Simulation summary

Crystal, Space group, Case, Functional, Remark, E_surf [J m-2]
(130)-oriented AlNi9Lu2 surface, "Cmmm, no. 65", -, DFT (r2SCAN), -, 2.18
Li2GeS3, Cmc21, (010) surface, DFT (r2SCAN), -, 0.36
LuCoC, P4/mmm, (210) surface, DFT (r2SCAN), -, 1.81
Ti4O5, I4/m, (310) surface, DFT (r2SCAN), -, 1.11
(011)-oriented Fe5Mn5Si6 surface, "Amm2, no. 38", -, DFT (r2SCAN), -, 2.04
(118)-oriented SnZn3Ge2Sb2Te2 surface, "I-4m2, no. 119", -, r²SCAN+rVV10, -, 0.65
(11-21)-oriented SrNaP surface, "P-62m, no. 189", -, DFT (r2SCAN), may be polar, 0.73
(110)-oriented pyrochlore Ru2Ca2O7 surface, -, -, DFT (r2SCAN), may be polar, 1.34
(311)-oriented NaCl-type magnesium polonide surface, -, -, DFT (r2SCAN), -, 0.33
(121)-oriented ScCuSiS4 surface, "I-4, no. 82", -, DFT (r2SCAN), -, 0.41
(100)-oriented Nb2FeMnLaCa2BaO12 surface, "Cc, no. 9", -, DFT (r2SCAN), -, 0.94
(110)-oriented CrV3Zr4As4 surface, "Pm, no. 6", -, DFT (r2SCAN), -, 1.83
(101)-oriented Al3MnN4 surface, "P-4m2, no. 115", -, DFT (r2SCAN), -, 2.10
Zr2NiAs2, P63/mmc, "(10-12) surface, no spin", DFT (r2SCAN), -, 1.47
(001)-oriented cobalt(III) oxide hydroxide surface, "Pmn21, no. 31", no spin, r²SCAN+rVV10, -, 1.65
(411)-oriented D8m pentamolybdenum trisilicide surface, -, -, DFT (r2SCAN), -, 2.58
(130)-oriented BiCdNa2KO surface, "Cmcm, no. 63", -, r²SCAN+rVV10, -, 0.39
(311)-oriented NiScSb surface, "F-43m, no. 216", no spin, DFT (r2SCAN), perhaps lowered by a distortion, 0.39
(11-20)-oriented AlGa4Cu3V12N4 surface, "R3, no. 146", -, DFT (PBEsol), -, 2.62
(001)-oriented Pd11Ni3Sb2 surface, "Pmmn, no. 59", -, DFT (r2SCAN), -, 1.31
(310)-oriented Re2RuO6 surface, "Pbcn, no. 60", -, DFT (r2SCAN), -, 1.60
(110)-oriented PdCr4 surface, "I4/m, no. 87", -, r²SCAN+rVV10, -, 2.32
(11-1)-oriented ReFe3O8 surface, "P1, no. 1", -, DFT (r2SCAN), may be polar, 0.39
(001)-oriented Ru2CaGe2 surface, "I4/mmm, no. 139", -, DFT (r2SCAN), -, 1.10